Simulation summary

an O vacancy with added S near the interface of amorphous HfO2 on amorphous In2O3, 0.6 Å into the amorphous In2O3 from interface 1 by r2SCAN meta-GGA (remark: one site in one model; a lower state of another sort isn't counted; a lower structure may be missing; the passivant doesn't stay bonded at the defect; includes a wider rearrangement of the stack; not checked against measurements) -> E_b(S) at E_F = E_V of a-In₂O₃ (vs. free S atom, E_b > 0 means bound) 6.90 eV, dissociation energy for release of a free S atom, E_F at midgap of a-In₂O₃ 4.65 eV